Computed values

Sc3Te2Se2 [C2/m] | DFT-r2SCAN | enthalpy of formation: -1.69 eV per atom
α-Ta2C | Ziman's formula (on r2SCAN's electron-phonon coupling, with PBEsol's spin-orbit correction) | relative increase in electron-phonon resistivity with temperature at room temperature in r²SCAN (spin-orbit correction included, if any): 0.411 % per K
BaPdCuAl5 [P4mm] | Meep, on r2SCAN | contrast for dense lines and spaces on the mask: 93.7 % | mask's best-focus shift between two pitches: 14.9 nm
Ag2BeSiTe4 [#82], temperature: 300 | DFT-HSE06 | lattice thermal conductivity along the most conductive direction at room temperature from the Boltzmann transport equation with HSE06: 1.96 W/mK | direction-averaged LTC in the isotopically pure limit at room temperature (phonon BTE at the HSE06 level): 1.89 W/mK | four-phonon scattering fraction for heat-carrying phonons at room temperature (BTE, HSE06): 17.1 % | HSE06 BTE mean free path Λ50 at 50% thermal conductivity accumulation at room temperature: 78.0 nm | lattice contribution to the a-axis thermal conductivity at room temperature (HSE06 + BTE): 1.96 W/mK | HSE06 phonon thermal conductivity in the b direction at room temperature from Boltzmann transport theory: 1.96 W/mK